DFT results

r²SCAN predicts that Al₄CuNiCo₂ (P4/mmm, #123) has a DOS near EF (about ±0.4 eV) of 0.326 states/eV per atom, a spin polarization P close to the Fermi level of -10.61 % and a max. atomic spin moment ms of 0.961 μ_B.

SevenNet-l3i5 (machine-learned potential) gives the point defect Ge_P in ZnAgPS₄ (I4̄, #82) (1 in 5) a ΔE_sub of 0.1 eV.

rev-vdW-DF2 gives the (110) surface of Pt₅YMg₄ (P4/mmm, #123) (9.4 Å film) a DOS near EF (about ±0.2 eV) of 0.243 states/eV per atom.

optB86b-vdW predicts that the point defect Lu_Hf in cubic Hf₃N₄ (1 in 24) (remark: doubtful: it includes the strain energy of another functional's geometry) has a ΔE_sub of 1.3 eV.

r²SCAN predicts that the (010) surface of AuSrSbTe₃ (P2₁/m, #11) (8.8 Å film) has a calculated Eg (direct) of 1.002 eV.

SevenNet-l3i5 (machine-learned potential) predicts that Al₃Co₂Nb (P4/mmm, #123) (remark: without LO-TO splitting) has a highest phonon wavenumber at q = 0 (without LO–TO splitting) of 396 cm^-1.

r2SCAN+rVV10 gives WBa₃O₆ (R3̄, #148) (remark: doubtful: it includes the strain energy of another functional's geometry) an enthalpy of formation of -2.9 eV/atom.

r2SCAN+rVV10 gives the (110) surface of Mn2As2O7 (C2/m) (10.4 Å film) (remark: not the ground state) an ionization potential of 5.7 eV.

GGA-PBEsol gives In3AlGaP5 (C2221) (remark: doubtful: it relaxed to a cell whose proportions differ from the given one's by over 8%) an enthalpy of formation of -0.3 eV/atom.

PET-MAD-S 1.6 (machine-learned potential) gives BaRuPF (P4/nmm) a single-crystal elastic constant C44 of 36.64 GPa, a VRH Poisson's ratio of 0.255, a polycrystalline longitudinal sound velocity of 4.584 km s⁻¹, an aggregate shear-wave velocity VS of 2.628 km s⁻¹ and a Debye temperature from elastic constants of 322.5 K.

GGA-PBEsol predicts that the point defect P_As (9-fold site) in Co₆HfAs₄ (P6̄m2, #187) (1 in 12) has a DOS near EF (about ±0.4 eV) of 0.740 states/eV per atom.

PET-MAD-S 1.6 (machine-learned potential) gives WTa₂Te₃S₃ (Cm, #8) (remark: doubtful: it includes the strain energy of another functional's geometry) an enthalpy of formation of -0.7 eV/atom.